First-principles data

When ZnMoO4 in P2/c (temperature: 300) is calculated with Boltzmann equation in PBEsol, the mean lattice thermal conductivity at 300 K by the Boltzmann equation in PBEsol is 3.53 W/(m K), the lattice thermal conductivity in its worst direction at 300 K by the Boltzmann equation in PBEsol is 1.87 W/(m K), the ratio of the best direction's lattice thermal conductivity to the worst's at 300 K by the Boltzmann equation in PBEsol is 2.81, the mean width of the phonons, as a share of their frequency, at 300 K by the Boltzmann equation in PBEsol is 3.17 % and the share of the lattice thermal conductivity that is tunnelling between modes at 300 K by the Boltzmann equation in PBEsol is 12.14 %.
When trigonal LaCrTeO<sub>6</sub> in P-31c (temperature: 300) is calculated with Boltzmann equation in PBEsol (remark: without scattering by spins), the mean lattice thermal conductivity at 300 K by the Boltzmann equation in PBEsol is 6.56 W/(m K), the lattice thermal conductivity in its worst direction at 300 K by the Boltzmann equation in PBEsol is 5.35 W/(m K) and the ratio of the best direction's lattice thermal conductivity to the worst's at 300 K by the Boltzmann equation in PBEsol is 1.34.